Calculated properties

- 2H-SiC: GFN1-xTB (tight binding) relative energy vs. the Cm polymorph -643.0 meV per atom
- wurtzite SiGe (P63mc, no. 186): r²SCAN (remark: doubtful: it includes the strain energy of another functional's geometry) relative energy vs. the Cm polymorph 21.97 meV per atom
- MgZnO2 (P3m1, no. 156): r2SCAN+rVV10 (remark: doubtful: it includes the strain energy of another functional's geometry) relative energy vs. the Cm polymorph -0.11 meV per atom